SrMnGe (space group P4/nmm), (100) surface, 6.0 Å film by DFT (r2SCAN) (remark: doubtful: it includes the strain energy of another functional's geometry) => surface energy 0.99 J/m²